First-principles data

formula & symmetry & theory & perceptual lightness L* & a* & b* & colour coordinate C* (CIELAB) \\
\hline
B1 CeS & - & r2SCAN meta-GGA & 76 & -1 & 8 & 8 \\
Sn$_{3}$Pd$_{2}$Sr$_{2}$ & C2/m & r2SCAN meta-GGA & 78 & -3 & 3 & 4 \\
La6TeSe3S2 & C2/m & r2SCAN+rVV10 & 55 & 12 & 14 & 18 \\
WMnRh6 & P4/mmm & r2SCAN meta-GGA & 87 & 0.00 & 1 & 1 \\
Mg$_{7}$Sr$_{6}$ & R$\bar{3}$m & r2SCAN meta-GGA & 88 & 2 & 7 & 7 \\
La2In5Sn & Pbam & r2SCAN meta-GGA & 88 & -1 & 4 & 4 \\
Zn$_{4}$WNb & F$\bar{4}$3m & r2SCAN meta-GGA & 77 & -1 & 0.00 & 1 \\
In$_{2}$IrBa & Cmcm & r2SCAN meta-GGA & 75 & 3 & 5 & 6 \\
IrFe$_{2}$Si & P4mm & r2SCAN meta-GGA & 80 & 2 & 9 & 9 \\
Ni$_{3}$CaP$_{2}$ & C2/m & r2SCAN meta-GGA & 74 & 1 & 7 & 7 \\
In$_{3}$Hg$_{2}$AuLi$_{3}$ & P$\bar{6}$2m & r2SCAN meta-GGA & 85 & -3 & -2 & 4 \\
Zn$_{5}$IrNi$_{6}$ & Immm & r2SCAN meta-GGA & 84 & 0.00 & 9 & 9 \\